DFT results

a shorted capacitor of wurtzite AlN (0001) between WSi2(110) electrodes, 8 cation planes thick, tetragonal WSi2 strained to fit the film, abrupt single-domain model, polarized from bottom to top, with one N moved from the film's outermost layer into the electrode at the bottom interface, one per 75 Å², neutral cell / PBEsol with a finer k-mesh on r²SCAN+rVV10 geometries (remark: not checked against measurements; an electrode reconstructed) / reaction energy for nitrogen transfer from the film into the electrode: 2.77 eV
wurtzite Al0.67Sc0.33N(0001) thin-film capacitor with its top and bottom Pt(111) electrodes shorted together, 8 cation planes thick, ordered alloy with zigzag chains of the rarer cation, fcc Pt strained to fit the film, abrupt single-domain model, polarized from bottom to top, with one N moved from the film's outermost layer into the electrode at the bottom interface, one per 55 Å², neutral cell / PBEsol with a finer k-mesh on r²SCAN+rVV10 geometries (remark: not checked against measurements; an electrode reconstructed) / reaction energy for nitrogen transfer from the film into the electrode: 1.89 eV
RuAl/Al0.67Sc0.33N/RuAl stack in short circuit ((0001)-oriented wurtzite film, Ru-terminated (001) electrodes), 8 cation planes thick, ordered alloy with zigzag chains of the rarer cation, CsCl-type RuAl strained to fit the film, abrupt single-domain model, polarized from bottom to top, with one N moved from the film's outermost layer into the electrode at the bottom interface, one per 83 Å², neutral cell / spin-polarized r²SCAN+rVV10 on geometries relaxed without spin (remark: not checked against measurements; the electrode is strained by up to 5.5%) / reaction energy for nitrogen transfer from the film into the electrode: 2.03 eV